Computed values

| Compound | System | Method | Remark | Core-level Pd 3d5/2 binding energy (from the vacuum level, calibrated to one measured line) [eV] |
|---|---|---|---|---|
| gaseous (allyl)(cyclopentadienyl)palladium (PdCp(allyl)) | Pd atom (bonded to 8 C), isolated molecule | r2SCAN ΔSCF on r2SCAN+rVV10 geometries | its lab check passed, but lacked some of these elements; its calibration, in a metal, may not carry over; less sure for a transition metal in a compound | 343.26 |
| gaseous bis(acetylacetonato)palladium (Pd(acac)2) | Pd atom (bonded to 4 O), free molecule | PBEsol ΔSCF on r2SCAN+rVV10 geometries | its lab check passed, but lacked some of these elements; its calibration, in a metal, may not carry over; less sure for a transition metal in a compound | 342.92 |